Simulation summary

Ga2SeS, neutral vacancy on the Se sublattice (VSe) in a sheet, 32-atom supercell by LDA → theoretical widest gap near the Fermi level 1.095 eV, theoretical gap between filled and empty levels 1.095 eV